Simulation summary

Within r2SCAN, Na4Sc3TcO8 (R-3m) is found to have an electron density of states mass of 6.1 m_e, an effective density of conduction states at 300 K of 3.8e+20 per cm³, a distance to the next conduction band of its spin of 0.06 eV, a hole mass of 6.1 m_e, a hole density of states mass of 6.7 m_e and an effective density of valence states at 300 K of 4.3e+20 per cm³. cobalt disulfide (Pnma, #62) was studied in r2SCAN, where its electron density of states mass equals 3.2 m_e, its effective density of conduction states at 300 K equals 1.4e+20 per cm³, its distance to the next conduction band equals 0.00 eV, its hole mass equals 3.0 m_e, its hole density of states mass equals 4.8 m_e and its effective density of valence states at 300 K equals 2.7e+20 per cm³. Within r²SCAN+rVV10, In2SeS2 (P-3m1, #164) is found to have an electron density of states mass of 0.61 m_e, an effective density of conduction states at 300 K of 1.2e+19 per cm³, a distance to the next conduction band of 2.87 eV, a hole mass of 0.84 m_e, a hole density of states mass of 4.6 m_e and an effective density of valence states at 300 K of 2.5e+20 per cm³. CaCO3·H2O (P31) was studied in r²SCAN+rVV10, where its electron density of states mass equals 0.87 m_e, its effective density of conduction states at 300 K equals 2e+19 per cm³, its distance to the next conduction band equals 0.32 eV, its hole mass equals 42 m_e, its hole density of states mass equals 19 m_e and its effective density of valence states at 300 K equals 2.1e+21 per cm³. SeIBr (Cm, #8) was studied in r²SCAN+rVV10, where its electron density of states mass equals 1.2 m_e, its effective density of conduction states at 300 K equals 3.5e+19 per cm³, its distance to the next conduction band equals 1.19 eV, its hole mass equals 1.1 m_e, its hole density of states mass equals 1.9 m_e and its effective density of valence states at 300 K equals 6.4e+19 per cm³. Within r2SCAN, ErS2 (P21/c, #14) is found to have an electron density of states mass of 0.39 m_e, an effective density of conduction states at 300 K of 6e+18 per cm³, a distance to the next conduction band of 1.17 eV, a hole mass of 0.31 m_e, a hole density of states mass of 2.1 m_e and an effective density of valence states at 300 K of 7.8e+19 per cm³. CaPdO3 (R-3, #148) was studied in r2SCAN, where its electron density of states mass equals 18 m_e, its effective density of conduction states at 300 K equals 2e+21 per cm³, its distance to the next conduction band equals 0.08 eV, its hole mass equals 4.8 m_e, its hole density of states mass equals 13 m_e and its effective density of valence states at 300 K equals 1.2e+21 per cm³. Within r2SCAN, NaLa3GeS7 (P63, #173) is found to have an electron density of states mass of 2.0 m_e, an effective density of conduction states at 300 K of 7.3e+19 per cm³, a distance to the next conduction band of 0.21 eV, a hole mass of 1.3 m_e, a hole density of states mass of 1.4 m_e and an effective density of valence states at 300 K of 4.1e+19 per cm³. Within r²SCAN+rVV10, K2ZnSiTe4 (I-42m, #121) is found to have an electron density of states mass of 0.34 m_e, an effective density of conduction states at 300 K of 4.9e+18 per cm³, a distance to the next conduction band of 2.25 eV, a hole mass of 0.67 m_e, a hole density of states mass of 2.2 m_e and an effective density of valence states at 300 K of 8.1e+19 per cm³. Ni2SiO4 (Pnma) was studied in r²SCAN+U, where its electron density of states mass equals 10 m_e, its effective density of conduction states at 300 K equals 7.9e+20 per cm³, its distance to the next conduction band of its spin equals 0.00 eV, its hole mass equals 7.5 m_e, its hole density of states mass equals 8.4 m_e and its effective density of valence states at 300 K equals 6.2e+20 per cm³. Within r2SCAN, Tl2PaF7 (C2/c) is found to have an electron density of states mass of 27 m_e, an effective density of conduction states at 300 K of 3.5e+21 per cm³, a distance to the next conduction band of 0.00 eV, a hole mass of 2.1 m_e, a hole density of states mass of 3.3 m_e and an effective density of valence states at 300 K of 1.5e+20 per cm³. AcCo2PaO6 (R-3) was studied in r²SCAN+U, where its electron density of states mass equals 2.7 m_e, its effective density of conduction states at 300 K equals 1.1e+20 per cm³, its distance to the next conduction band of its spin equals 0.21 eV, its distance to the conduction bottom of the other spin equals 0.23 eV, its hole mass equals 3.0 m_e and its hole density of states mass equals 3.0 m_e. Within r²SCAN+rVV10, NiS6F2 (C2/m, #12) is found to have an electron density of states mass of 2.1 m_e, an effective density of conduction states at 300 K of 7.5e+19 per cm³, a distance to the next conduction band of 0.70 eV, a hole mass of 1.5 m_e, a hole density of states mass of 3.0 m_e and an effective density of valence states at 300 K of 1.3e+20 per cm³. Within r²SCAN+rVV10, AsSe6IF6 (P2/c, #13) is found to have an electron density of states mass of 2.8 m_e, an effective density of conduction states at 300 K of 1.2e+20 per cm³, a distance to the next conduction band of 0.25 eV, a hole mass of 3.6 m_e, a hole density of states mass of 5.6 m_e and an effective density of valence states at 300 K of 3.3e+20 per cm³. platinum dioxide (R-3m, #166) was studied in r²SCAN+rVV10, where its electron density of states mass equals 3.3 m_e, its effective density of conduction states at 300 K equals 1.5e+20 per cm³, its distance to the next conduction band equals 1.40 eV, its hole mass equals 3.2 m_e, its hole density of states mass equals 6.9 m_e and its effective density of valence states at 300 K equals 4.6e+20 per cm³. ZnInGaS4 (I-4, #82) was studied in r2SCAN, where its electron density of states mass equals 0.24 m_e, its effective density of conduction states at 300 K equals 3e+18 per cm³, its distance to the next conduction band equals 1.29 eV, its hole mass equals 1.2 m_e, its hole density of states mass equals 3.8 m_e and its effective density of valence states at 300 K equals 1.9e+20 per cm³. selenium disulfide (C2, #5) was studied in r²SCAN+rVV10, where its electron density of states mass equals 1.2 m_e, its effective density of conduction states at 300 K equals 3.4e+19 per cm³, its distance to the next conduction band equals 0.02 eV, its hole mass equals 0.64 m_e, its hole density of states mass equals 1.6 m_e and its effective density of valence states at 300 K equals 5.2e+19 per cm³. Na5BrCl4 (R-3m) was studied in r2SCAN, where its electron density of states mass equals 0.39 m_e, its effective density of conduction states at 300 K equals 6.2e+18 per cm³, its distance to the next conduction band equals 0.61 eV, its hole mass equals 2.4 m_e, its hole density of states mass equals 4.1 m_e and its effective density of valence states at 300 K equals 2.1e+20 per cm³. (H3O)Br·2H2O (P1, #1) was studied in r²SCAN+rVV10, where its electron density of states mass equals 0.43 m_e, its effective density of conduction states at 300 K equals 7e+18 per cm³, its distance to the next conduction band equals 2.27 eV, its hole mass equals 5.2 m_e, its hole density of states mass equals 7.2 m_e and its effective density of valence states at 300 K equals 4.9e+20 per cm³. Na2RaFeV2O8 (C2/m, #12) was studied in r²SCAN+U, where its electron density of states mass equals 2.4 m_e, its effective density of conduction states at 300 K equals 9.2e+19 per cm³, its distance to the next conduction band of its spin equals 0.16 eV, its distance to the conduction bottom of the other spin equals 0.20 eV, its hole mass equals 3.5 m_e and its hole density of states mass equals 2.3 m_e. RbIrSbO6 (P312, #149) was studied in r2SCAN, where its electron density of states mass equals 2.8 m_e, its effective density of conduction states at 300 K equals 1.1e+20 per cm³, its distance to the next conduction band of its spin equals 0.46 eV, its hole mass equals 7.0 m_e, its hole density of states mass equals 8.1 m_e and its effective density of valence states at 300 K equals 5.8e+20 per cm³. K2Ag2TeO6 (C2/m, #12) was studied in r2SCAN, where its electron density of states mass equals 12 m_e, its effective density of conduction states at 300 K equals 1e+21 per cm³, its distance to the next conduction band of its spin equals 0.05 eV, its hole mass equals 7.0 m_e, its hole density of states mass equals 12 m_e and its effective density of valence states at 300 K equals 1e+21 per cm³. Within r²SCAN+rVV10, Rb2CaGeBr6 (Fm-3m, #225) is found to have an electron density of states mass of 1.2 m_e, an effective density of conduction states at 300 K of 3.2e+19 per cm³, a distance to the next conduction band of 0.47 eV, a hole mass of 1.5 m_e, a hole density of states mass of 4.1 m_e and an effective density of valence states at 300 K of 2.1e+20 per cm³. Cu2HfTe2Se (C2/m) was studied in r2SCAN, where its electron density of states mass equals 1.2 m_e, its effective density of conduction states at 300 K equals 3.4e+19 per cm³, its distance to the next conduction band equals 0.48 eV, its hole mass equals 0.55 m_e, its hole density of states mass equals 0.83 m_e and its effective density of valence states at 300 K equals 1.9e+19 per cm³.